Calculated properties

r²SCAN gives tetragonal BaMgBiF (No. 129) (+2% biaxial (001) strain at constant perpendicular cell length) a static dielectric constant κ of 17.5. r2SCAN+SOC gives monoclinic TlIn4Br3I2 (No. 12) (remark: doubtful: it includes the strain energy of another functional's geometry) an enthalpy of formation of -0.75 eV per atom.